First-principles data

EAM (force field) gives the (010) facet of AgAu (space group Pmmn) (d_slab = 12.1 Å) a surface energy of 1.03 J/m2.
SevenNet-0 (machine-learned potential) predicts that In2AgNiPd (space group P3m1) has a formation energy of -0.23 eV/atom.
DFT-PBE predicts that Hg8CdZnS10 (space group C222) has a volume of 26.2 Å³/atom.
PBE+D3(BJ) predicts that ordered Zr0.5Ti0.5Cl4 (space group P2) has a formation energy of -1.78 eV/atom.